Computed values

| formula | space group | case | theory | remark | result |
|---|---|---|---|---|---|
| aqueous conversion of [Ga(C2H3O2)(H2O)5]²⁺ (octahedral, singlet, ligand bound by 1 carboxyl O) to [Ga(C2H3O2)(H2O)4]²⁺ (octahedral, singlet, ligand bound by 2 carboxyl O) | - | balanced by liquid water; ligand, in any protonation state: acetate | ωB97M-V/SMD//B3LYP-D4 with no outer waters | not checked against measurements | standard Gibbs energy difference (products − reactants) at 25 °C 12.6 kJ/mol |
| the gas-phase ion-pair formation e⁻ + InCl2(AsH3) → InCl(AsH3)⁺ + Cl⁻ + e⁻ | - | - | r²SCAN-D4//ωB97X-D3(BJ) | not checked against measurements | reaction threshold energy from thermochemistry at 0 K 6.90 eV |
| amorphous phase of In-Ga-Zn-O with 2:1:1 cation stoichiometry | - | O atom (bonded to 1 Ga and 3 Zn; 3.37 Å from the defect) at interstitial H (charge +1; as a hydroxyl; nearest metals Ga at 2.3 Å, In at 2.4 Å, Ga at 2.5 Å, Ga at 2.8 Å and In at 3.0 Å) | DFT-r2SCAN | such values missed their lab check; a learned potential made the glass | C_Q(¹⁷O) -2.77 MHz; asymmetry η_Q of the quadrupole coupling tensor 0.33 |
| NiSi (111) | Pnma | outer planes as cut: Ni/Ni/Si/Ni at depths of 0.0/0.3/1.0/1.2 Å, axes: 5.2 × 3.4 × 5.6 Å | RPBE//rev-vdW-DF2 | not checked against measurements | γ_surf (at mid-range chemical potentials) 1.72 J/m² |
| amorphous phase of In-Ga-Zn-O with 1:2:1 cation stoichiometry | - | O atom (bonded to 4 Zn; 2.68 Å from the defect) at interstitial H (charge +1; as a hydroxyl; nearest metals Zn at 2.4 Å, Zn at 2.5 Å, Zn at 2.7 Å, Ga at 3.1 Å and Ga at 3.1 Å) | HSE06 on r²SCAN geometries | such values missed their lab check; a learned potential made the glass | C_Q(¹⁷O) 2.64 MHz |
| gaseous Mo(MeCp)(CO)2 | - | name: dicarbonyl(methylcyclopentadienyl)molybdenum | binary-encounter-Bethe (BEB) theory on Hartree-Fock orbitals with an ωB97M-V threshold | not checked against measurements; its ionization threshold is unsure; Hartree-Fock's electronic state may differ from DFT's | peak total electron-impact ionisation cross-section 23.6 Å²; electron energy at the peak of the ionisation cross section 78 eV |
| dried amorphous SiO2 surface with strained, exposed Si and a free OH density of 1.4 nm⁻² | - | C atom (in C2H6Al; bonded to 3 H and Al; one of 2 alike) of reacted AlMe3 (split into C2H6Al (on O) and CH3 (on Si)), adsorbate coverage of 0.69 per nm² | r²SCAN on r²SCAN+rVV10 geometries | one small patch, and a learned potential made the glass; the surface is metastable, as it has a lower form; other products may be lower | Bader charge on C in the ground state -0.68 e; atoms-in-molecules (AIM) charge on C with the core vacancy present and its charge counted -1.38 e; screening electrons gained by the adsorbate with the core hole (Bader count, which overstates charge transfer) 0.11; range (max − min) of C 1s shifts over like atoms in the initial-state approximation 0.07 eV |
| amorphous Si3N4 with 4.3×10¹⁴ cm⁻² NH2 and 4.3×10¹⁴ cm⁻² NH | - | reaction [C11H19O2]* + HfCp(NMe2)3 → NMe2* + [C11H19O2]Hf(C5H5)(NMe2)2 (HfCp(NMe2)3 = (cyclopentadienyl)tris(dimethylamido)hafnium) at a full inhibitor layer of 2,2,6,6-tetramethyl-3,5-heptanedione (enol) (bound by Hthd + NH2* → C11H19O2* + NH3; 1.7 per nm²), 1.16 nm² of surface per supercell | ωB97M-V//r²SCAN+rVV10 | not checked against measurements; from a constrained structure, not a true saddle; its edge-sharing tetrahedra may be unusually reactive; one patch of a glass that a learned potential made; the slab has a lower form | apparent barrier (transition state vs. separated reactants) 6.63 eV; E_TS − E_IS, with the adsorbed state as initial state (IS) 7.49 eV |
| NbAs | I41md | freestanding (001) thin film (t = 1.18 nm), asymmetric slab of 8 atomic layers, ordered N adlayer (8.3 atoms/nm²) on the Nb-terminated top surface, 300 K, transport along the higher-conductivity in-plane <100> direction | PBEsol on rescaled r²SCAN geometries | not checked against measurements | G_ball/W (ΔE_F = -0.2 eV) 8.06 G₀/nm; G_ball/W (ΔE_F = -0.1 eV) 8.12 G₀/nm; G_ball/W (ΔE_F = +0.1 eV) 5.17 G₀/nm; G_ball/W (ΔE_F = +0.2 eV) 4.54 G₀/nm |
| c-BN | - | substitutional Si impurity at the B site adjacent to the N vacancy, charge +2, atom: N with 3 B at 1.56 to 1.59 Å and 1 Si at 1.74 Å, 1.7 Å from the defect | PBEsol ΔSCF on r²SCAN geometries | such values missed their lab check | change in nitrogen 1s binding energy from its perfect-crystal value 1.25 eV |
| Cl substituting for Ti at the coincidence interface of C54 TiSi2(001) with Si-terminated 3C-SiC(111) | - | interfacial area of 0.59 nm² per solute, 3:7 surface-cell matching, rotated 10.7°, strains of 1.6% and 1% applied to SiC, a the shortest and c the longest lattice axis | DFT-r2SCAN | not checked against measurements; an idealized interface, with no sites tried inside the SiC; the two sides sheared, so it depends on the coverage; the solute relaxes over 1 Å off that site | lowest segregation energy, referenced to a substitutional site in bulk TiSi2 (negative values favour segregation) -3.63 eV |
| Ga in place of one Cu atom in the top plane of the Cu(100) surface | - | - | rev-vdW-DF2 | this method missed its lab check on pure metals | E_form(Ga_Cu) with respect to GaH3(g) − 3/2 H2(g) and solid Cu -2.23 eV; segregation energy ΔE_seg referenced to a like site 5.4 Å beneath the surface (negative values favour this site) -0.36 eV |
| gas-phase dissociative ionization e⁻ + As(tBu) → As + tBu⁺ + 2 e⁻ | - | - | ωB97M-V//ωB97X-D3(BJ) | not checked against measurements | reaction threshold energy from thermochemistry at 0 K 8.68 eV |
| single H2O inserted as an intact molecule or an OH pair into a low-density (4.75 g/cm³) a-InGaZnO4 model | - | at a site beside a void where it rests at charge 0 as two hydroxyls, with O bonded to Ga at 1.84 Å, In at 2.45 Å, and O bonded to Zn at 1.92 Å, In at 2.25 Å, Fermi level at the conduction band minimum, against water vapour | DD-PBE0 | a learned potential made the glass; not checked against measurements, and a related check on crystals missed; without dispersion; one site in one model | charged-state formation energy (q = 0) -1.42 eV |
| N–O bond cleavage in adsorbed NO on Mo(110), leaving N* and O* | - | - | rev-vdW-DF2 | not checked against measurements | reaction energy with each species adsorbed separately -3.16 eV |
| an isolated pair of neutral Si and La atoms | - | lowest electronic state found, relative to the separate atoms | scalar-relativistic PBE0 | not checked against measurements | V(r = 1.2 Å) 69.40 eV; V(r = 1.3 Å) 46.26 eV; V(r = 1.4 Å) 30.19 eV; V(r = 1.5 Å) 19.04 eV; V(r = 1.6 Å) 11.51 eV; V(r = 1.8 Å) 3.021 eV |
| the gas-phase ion-pair formation e⁻ + Ti(OMe)3(SMe) → Ti(OMe)2(SMe)⁺ + OCH3⁻ + e⁻ | - | - | r²SCAN-D4//ωB97X-D3(BJ) | not checked against measurements | reaction threshold energy from thermochemistry at 0 K 9.22 eV |
| 4H-SiC | - | C on the Si site adjacent to interstitial H, at a hexagonal (h) Si lattice site, total spin moment 0 μB in the +1 charge state and 1 μB in the 0 charge state, a metastable rather than ground state in the +1 charge state | r²SCAN + one-dimensional multiphonon theory with HSE06 coupling | other routes probably dominate; such values missed their lab check badly, and real capture can be far faster | direct nonradiative multiphonon electron capture cross section at T = 300 K, initial charge state +1 4.7e-20 cm²; direct multiphonon hole capture cross-section at 300 K, charge state 0 6e-19 cm² |
| cubic ReO3 | - | at the r2SCAN equilibrium geometry | DFT-PBEsol | - | Fermi velocity averaged over the Fermi surface 8.99 ×10⁵ m/s |
| interstitial H in amorphous In-Ga-Zn oxide (In:Ga:Zn = 1:4:1) | - | charge -1, as a hydroxyl whose O is bonded to Ga at 1.84 Å, Ga at 2.06 Å, with the next O 1.51 Å from H | DFT-r2SCAN | a learned potential made the glass; this method's wavenumbers just missed their lab check | harmonic wavenumber of the O–H stretching mode 2606 1/cm; bond length d(O-H) 1.022 angstrom; Bader charge of the hydrogen atom 0.65 e |
| antipolar o-HfO2 (211) film (Pbca, freestanding, 5 cation layers thick) | - | orientation referred to a 10.0 Å × 5.2 Å × 5.0 Å cell, in-plane strain ε_xx = ε_yy = -1.5%, uncovered faces | r²SCAN+rVV10 | not checked against measurements; the k-mesh can miss a band edge | average bulk-based EA of the two surfaces 2.86 eV |
| gaseous TiBr | - | name: titanium monobromide | ωB97M-V//ωB97X-D3(BJ) | - | spin multiplicity of the ground state 4 |
| excess Sn atom in non-crystalline Ta75Si25 | - | relaxed from the largest voids, site-averaged | DFT-r2SCAN | this method missed its lab check; a learned potential made the glass; single hops understate the barrier to diffusion | minimum single-hop barrier 1.47 eV; E_sol at the saddle point of the easiest hop, referenced to bulk Sn 3.55 eV |
| AlRu | Pm-3m | interstitial N | DFT-r2SCAN | not checked against measurements | relative formation energy of N (most stable site = 0) under extreme Ru-rich conditions, at which a native defect forms at no energy cost 0.00 eV; relative formation energy of N (most stable site = 0) under extreme Al-rich conditions, at which a native defect forms at no energy cost 0.00 eV; ΔE_f relative to the most stable N site (midpoint chemical potentials) 0.00 eV |